- orthorhombic MnIr (#51): r²SCAN+SOC (remark: not the ground state; doubtful) N(E) within ~0.2 eV of EF 0.819 states/eV per atom, average vF 3.844 10⁵ m/s
- Pt3Au2 (P-3m1), +1% biaxial strain in the (11-20) plane: r²SCAN+rVV10 N(E) within ~0.2 eV of EF 0.883 states/eV per atom
- monoclinic MoBiAs (#12): PBEsol N(E) within ~0.2 eV of EF 0.649 states/eV per atom, Voigt–Reuss–Hill shear modulus 23.95 GPa, aggregate Young's modulus Y (VRH) 63.51 GPa, Hill-averaged Poisson ratio 0.326, aggregate compressional wave velocity VP 3.115 km/s, transverse sound velocity vt of the polycrystalline aggregate 1.582 km/s
- cubic PtMn (#221), same cell size and shape as NiMn: r²SCAN-L N(E) within ~0.2 eV of EF 0.665 states/eV per atom, average vF 5.039 10⁵ m/s, degree of spin polarisation around EF -43.59 %, highest spin magnetic moment among all atomic sites 3.750 μ_B [expt.: unstrained PtMn (ordered): ordered moment 4.3 μB (for Mn, neutron diffraction)]
- trigonal Hf4Si2CN (#164): r2SCAN N(E) within ~0.2 eV of EF 0.330 states/eV per atom
- orthorhombic Nb (#70), at a pressure of 9 GPa: HISS N(E) within ~0.2 eV of EF 0.826 states/eV per atom, average vF 6.779 10⁵ m/s
- tetragonal ZrNb2W (#123): HISS N(E) within ~0.2 eV of EF 1.080 states/eV per atom, average vF 4.759 10⁵ m/s
- Ta2VCN2 (Cm): r2SCAN N(E) within ~0.2 eV of EF 0.539 states/eV per atom, (ρλ)_avg over directions 12.62 10⁻¹⁶ Ω m²
- rhombohedral AlB4Sb5 (#160): HSE06 N(E) within ~0.2 eV of EF 0.062 states/eV per atom
- tetragonal MgNbGa2 (#123): HSE06 N(E) within ~0.2 eV of EF 0.422 states/eV per atom, average vF 6.318 10⁵ m/s
- hexagonal YPdP (#194), same cell size and shape as LaPdP: PBEsol+SOC N(E) within ~0.2 eV of EF 0.409 states/eV per atom
- tetragonal Ti4RhAg (#123): r2SCAN N(E) within ~0.2 eV of EF 0.549 states/eV per atom, Drude ħω_p (rms average over x, y and z) 3.393 eV, ħω_p,ab 3.698 eV, intraband plasma frequency ωp (E ∥ c) 2.678 eV, (ρλ)_avg over directions 16.38 10⁻¹⁶ Ω m², ab-plane ρ × λ 13.74 10⁻¹⁶ Ω m²